Formula & Case & Method & Remark & Arrhenius activation energy Ea with the adsorbed state as initial state, T = 250 °C [eV] & log10 k_fwd (k_fwd in s⁻¹, adsorbed reactant) at 250 °C & log10 of the reactive uptake coefficient at 250 °C \\
\hline
methylated a-SiO2 slab modeling SiOCH, bearing 2.8 Si-CH3 groups and 1.4 OH groups per nm² & reaction Ru(dmbd)(CO)3 → Ru(dmbd)(CO)2* + CO (Ru(dmbd)(CO)3 = tricarbonyl(2,3-dimethylbutadiene)ruthenium) at a full inhibitor layer of (dimethylamino)trimethylsilane (bound by SiMe3(NMe2) + H* → SiC3H9* + C2H7N; 0.7 per nm²), 1.45 nm² surface unit cell, gas-phase pressure of 10 Pa & transition-state theory on rev-vdW-DF2//r2SCAN+rVV10 & not checked against measurements; from a constrained structure, not a true saddle; one patch of a glass that a learned potential made; the slab may have a lower form; with estimated vibrations & 1.87 & -5.0 & -20.0 \\